Calculated properties

## Mn3Al2Si4 (space group Cmcm), double counting: fixed, bands: r2scan, kelvin: 600
r2SCAN+DMFT at 600 K with a fixed double counting results
remark: with mostly assumed scattering
paramagnetic-state electron thermal conductivity at 600 K from dynamical mean-field theory: 6.7 W m⁻¹ K⁻¹

## Al3 Mn4 Si5 (space group P4mm, No. 99), double counting: fixed, bands: r2scan, kelvin: 600
r2SCAN+DMFT at 600 K with a fixed double counting results
remark: with mostly assumed scattering
paramagnetic-state electron thermal conductivity at 600 K from dynamical mean-field theory: 3.9 W m⁻¹ K⁻¹

## Ag1 Co1 Ni1 O4 Pd1 (space group P2/m, No. 10), double counting: following, bands: r2scan, kelvin: 600
r2SCAN+DMFT at 600 K results
remark: with mostly assumed scattering
paramagnetic-state electron thermal conductivity at 600 K from dynamical mean-field theory: 10.1 W m⁻¹ K⁻¹

## Fe7 Ti6 (space group I4/mmm, No. 139), double counting: fixed, bands: r2scan, kelvin: 600
r2SCAN+DMFT at 600 K with a fixed double counting results
remark: with mostly assumed scattering
paramagnetic-state electron thermal conductivity at 600 K from dynamical mean-field theory: 13.9 W m⁻¹ K⁻¹

## Ni4 Pd5 (space group I4/mmm, No. 139), double counting: fixed, bands: r2scan, kelvin: 600
r2SCAN+DMFT at 600 K with a fixed double counting results
remark: with mostly assumed scattering
paramagnetic-state electron thermal conductivity at 600 K from dynamical mean-field theory: 57.0 W m⁻¹ K⁻¹

## Al2 Ga2 Mn1 (space group Pn-3m, No. 224), double counting: fixed, bands: r2scan, kelvin: 600
r2SCAN+DMFT at 600 K with a fixed double counting results
remark: with mostly assumed scattering
paramagnetic-state electron thermal conductivity at 600 K from dynamical mean-field theory: 20.1 W m⁻¹ K⁻¹

## full-Heusler Fe₂VSi, double counting: fixed, bands: r2scan, kelvin: 600
r2SCAN+DMFT at 600 K with a fixed double counting results
remark: with mostly assumed scattering
paramagnetic-state electron thermal conductivity at 600 K from dynamical mean-field theory: 12.8 W m⁻¹ K⁻¹

## Ru2VO6 (space group P42/mnm), double counting: following, bands: r2scan, kelvin: 600
r2SCAN+DMFT at 600 K results
remark: with mostly assumed scattering
paramagnetic-state electron thermal conductivity at 600 K from dynamical mean-field theory: 8.3 W m⁻¹ K⁻¹

## O4 Ru1 V1 (space group P2₁/c, No. 14), double counting: following, bands: r2scan, kelvin: 600
r2SCAN+DMFT at 600 K results
remark: with mostly assumed scattering
paramagnetic-state electron thermal conductivity at 600 K from dynamical mean-field theory: 3.8 W m⁻¹ K⁻¹

## Rh2VO6 (space group P42/mnm), double counting: fixed, bands: r2scan, kelvin: 600
r2SCAN+DMFT at 600 K with a fixed double counting results
remark: with mostly assumed scattering
paramagnetic-state electron thermal conductivity at 600 K from dynamical mean-field theory: 3.4 W m⁻¹ K⁻¹

## B2 Fe1 Ni1 (space group Pmn2₁, No. 31), double counting: fixed, bands: r2scan, kelvin: 600
r2SCAN+DMFT at 600 K with a fixed double counting results
remark: with mostly assumed scattering
paramagnetic-state electron thermal conductivity at 600 K from dynamical mean-field theory: 16.7 W m⁻¹ K⁻¹

## cobalt mononitride (space group F-43m, No. 216)
r2SCAN+DMFT at 600 K results
remark: with mostly assumed scattering
paramagnetic-state electron thermal conductivity at 600 K from dynamical mean-field theory: 83.6 W m⁻¹ K⁻¹